Simulation summary

We ran DFT-LDA on AgAl₃Bi₂Se₂ (P4̄m2, No. 115) (at 1 GPa) and found that its calculated band gap is 0.00 eV.
When NbW₃S₇Se (P3m1, No. 156) (at 1 GPa) is calculated with rev-vdW-DF2, the calculated band gap is 0.00 eV.
We ran DFT (r2SCAN) on IrSiP (Pmn2₁, No. 31) (+0.75% biaxial strain in the (010) plane) and found that its total energy per atom referenced to zero strain is 1.920 meV atom⁻¹ and its direction-averaged in-plane stress σip (positive for tension) is 2.715 GPa.
We ran DFT (r2SCAN) on Hf₂TiW₃C₂ (P3m1, No. 156) (+1.5% biaxial strain in the (0001) plane) and found that its electronic density of states near the Fermi level (within about 0.2 eV) is 0.872 states/eV per atom, its total energy per atom referenced to zero strain is 7.586 meV atom⁻¹ and its direction-averaged in-plane stress σip (positive for tension) is 5.535 GPa.
When BeZn₂Se₂Te (P3m1, No. 156) is calculated with DFT-LDA, the hole effective mass mh* harmonically averaged over directions is 0.264 m0.
When In2Al3AsSb4 (R3m) (on the lattice of In2Ga3AsSb4) is calculated with hybrid DFT (HSE06), the calculated band gap is 0.56 eV.
We ran r²SCAN+rVV10 on PbSi₄O₉ (C2, No. 5) and found that its cell volume per atom is 11.0 Å3/atom.
We ran DFT (PBEsol) on Ti₁₂FeCo₃ (C2/m, No. 12) and found that its electronic density of states near the Fermi level (within about 0.4 eV) is 1.194 states/eV per atom.
We ran DFT (PBEsol) on HoFe3Zn2 (P6/mmm) and found that its cell volume per atom is 14.4 Å3/atom.
When AgBi₂S₃Cl (P2₁/m, No. 11) (+2% biaxial strain in the (001) plane, other dimensions held) is calculated with DFT (PBEsol), the ⟨dNN⟩ is 2.688 Å, the minimum first-shell distance around Bi is 2.589 Å and the longest center-to-vertex distance in the Bi coordination polyhedron is 3.298 Å.
When Sn₇SSe₄Te₂ (R3̄m, No. 166) is calculated with DFT (r2SCAN), the formation enthalpy is -0.36 eV atom⁻¹.
We ran MACE-MPA-0 (machine-learned potential) on TiNiSi3 (Cmmm) and found that its shear modulus (VRH average) is 66.02 GPa, its Young's modulus E in the Hill approximation is 169.0 GPa, its polycrystalline Poisson's ratio ν (Hill average) is 0.280, its longitudinal acoustic velocity (polycrystalline average) is 7.007 km/s, its transverse sound velocity vt of the polycrystalline aggregate is 3.876 km/s and its Debye temperature from elastic wave velocities is 528.2 K.